compound; space group; case; method; remark; result
Sr2LaNi intermetallic; No. 99; on the lattice of Ca2LaNi; r²SCAN+rVV10; -; "density of states within about 0.2 eV of the Fermi level 0.854 states/eV per atom; mean Fermi velocity 2.698 10⁵ m/s"
ordered In0.25Ga0.25Al0.5Sb; No. 8; -; mBEEF; -; volume 30.6 Å³ per atom
Pd4S (palladium sulfide); No. 114; -; TASK; -; density of states within about 0.2 eV of the Fermi level 0.478 states/eV per atom
WNi4 intermetallic; No. 87; +2.4% uniaxial strain along [110]; LDA; -; density of states within about 0.2 eV of the Fermi level 0.900 states/eV per atom
Y3AlN4 (yttrium aluminum nitride); No. 166; on the lattice of Sc3AlN4; PBEsol; -; density of states within about 0.2 eV of the Fermi level 0.027 states/eV per atom
W2Mo intermetallic; No. 123; -; r2SCAN; -; "density 16.23 g/cm³; mean distance to the nearest neighbour 2.738 Å; lattice constant a 3.160 Å; lattice constant c 9.499 Å; mean distance from the W site to its first shell of neighbours 2.892 Å"
RbNaMgO2 (rubidium sodium magnesium oxide); No. 15; +3% biaxial strain in the (001) plane; B3LYP; -; theoretical band gap 4.29 eV
NaYSeTe; No. 160; -; mBEEF; -; theoretical band gap 1.92 eV
CsPbBiCl6 (cesium lead bismuth chloride); No. 149; -; PET-MAD-S 1.6 (machine-learned potential); -; energy of formation -1.52 eV per atom
V2Pd3; I4/mmm; -; PET-OMat-S (machine-learned potential); -; volume 14.4 Å³ per atom
Mg2Si; Fm-3m; at 3 GPa; SG4; -; lowest optical phonon at the zone centre (negative if imaginary) 277.8 cm⁻¹
Hf5Cd intermetallic; No. 123; -; PBEsol; -; bulk modulus 105 GPa
AlGa3N3P; Cm; -; SevenNet-0 (machine-learned potential); -; lowest optical phonon at the zone centre (negative if imaginary) 89.76 cm⁻¹
α-B; -; -1.2% biaxial strain in the (0001) plane; r2SCAN; -; strain normal to the (0001) plane 0.155 %
CaS3 (calcium sulfide); No. 41; -1.5% biaxial strain in the (001) plane; vdW-DF2; -; theoretical band gap 0.90 eV
Cs2RbRhF6 (cesium rubidium rhodium fluoride); No. 148; +2.25% shear strain between [11-20] and [0001]; r2SCAN; doubtful: this method may have relaxed the cell to another structure than the given one; static permittivity 7.3